{"compound": "Hf2Sn", "space_group": "Cmmm, No. 65", "system": "(100) biaxial strain, ε = -1%", "method": "r²SCAN+rVV10", "D(E) averaged from about 0.2 eV below to about 0.2 eV above E_F [states/eV per atom]": 0.584, "total energy per atom referenced to zero strain [meV/atom]": 1.876, "mean in-plane stress σ_∥ (positive = tensile) [GPa]": -1.421}
{"compound": "In3P2As", "space_group": "P-3m1, No. 164", "system": "under uniaxial strain of +1% in the [0001] direction", "method": "r²SCAN+D3(BJ)", "D(E) averaged from about 0.2 eV below to about 0.2 eV above E_F [states/eV per atom]": 0.450}
{"compound": "Mn2GaGe", "space_group": "Fm-3m, No. 225", "method": "HSE06", "D(E) averaged from about 0.2 eV below to about 0.2 eV above E_F [states/eV per atom]": 0.370, "spin polarisation near the Fermi level [%]": -36.21, "elastic constant C11 [GPa]": 52.21, "elastic constant C12 [GPa]": 65.52, "elastic constant C44 [GPa]": 14.44, "maximum atom-resolved spin moment [μ_B]": 4.388}
{"compound": "Ba2Al7Si", "space_group": "P-4m2, No. 115", "method": "HSE06", "D(E) averaged from about 0.2 eV below to about 0.2 eV above E_F [states/eV per atom]": 0.168}
{"compound": "Ba2ZrNbO6", "space_group": "Fm-3m, No. 225", "system": "external pressure of 2 GPa", "method": "r²SCAN+SOC", "D(E) averaged from about 0.2 eV below to about 0.2 eV above E_F [states/eV per atom]": 0.217}
{"compound": "Ti3NiRh2", "space_group": "P4/mmm, No. 123", "system": "at the lattice parameters of Ti3IrRh2", "method": "LDA", "D(E) averaged from about 0.2 eV below to about 0.2 eV above E_F [states/eV per atom]": 1.388}
{"compound": "Mg2RuGa", "space_group": "P63/mmc, No. 194", "method": "PBEsol", "D(E) averaged from about 0.2 eV below to about 0.2 eV above E_F [states/eV per atom]": 0.493}
{"compound": "L21 Cu2ZnAl", "space_group": "Fm-3m, No. 225", "method": "LDA", "D(E) averaged from about 0.2 eV below to about 0.2 eV above E_F [states/eV per atom]": 0.171, "average Fermi velocity [10⁵ m/s]": 14.15}
{"compound": "BaZnGaSi2", "space_group": "I-4m2", "method": "vdW-DF3-opt1", "D(E) averaged from about 0.2 eV below to about 0.2 eV above E_F [states/eV per atom]": 0.215}
{"compound": "ScZrW4", "space_group": "F-43m, No. 216", "system": "(111) biaxial strain, ε = -0.75%", "method": "HSE06", "D(E) averaged from about 0.2 eV below to about 0.2 eV above E_F [states/eV per atom]": 0.564, "total energy per atom referenced to zero strain [meV/atom]": 2.330, "mean in-plane stress σ_∥ (positive = tensile) [GPa]": -2.827}
{"compound": "TiNi2Si2", "space_group": "I4/mmm", "method": "r²SCAN+rVV10", "D(E) averaged from about 0.2 eV below to about 0.2 eV above E_F [states/eV per atom]": 0.729}
{"compound": "Cr3Si-type Nb3Rh", "system": "under uniaxial strain of -0.5% in the [110] direction", "method": "r²SCAN+SOC", "D(E) averaged from about 0.2 eV below to about 0.2 eV above E_F [states/eV per atom]": 0.660, "total energy per atom referenced to zero strain [meV/atom]": 0.300, "uniaxial stress σ (positive in tension) [GPa]": -1.094}
{"compound": "Ir2RhPt", "space_group": "Pmm2", "method": "rMS-RPBEl", "D(E) averaged from about 0.2 eV below to about 0.2 eV above E_F [states/eV per atom]": 1.034, "average Fermi velocity [10⁵ m/s]": 4.556}
{"compound": "BaCu4As2", "space_group": "Cmmm, No. 65", "system": "biaxially strained by +2.4% in the (100) plane, cell otherwise fixed", "method": "PBEsol", "D(E) averaged from about 0.2 eV below to about 0.2 eV above E_F [states/eV per atom]": 0.385, "mean in-plane stress σ_∥ (positive = tensile) [GPa]": 3.628}
{"compound": "Sn5Si2C", "space_group": "P3m1, No. 156", "method": "LAK", "D(E) averaged from about 0.2 eV below to about 0.2 eV above E_F [states/eV per atom]": 0.140}
{"compound": "Li2Mg", "space_group": "Cmcm", "method": "HSE06", "D(E) averaged from about 0.2 eV below to about 0.2 eV above E_F [states/eV per atom]": 0.428}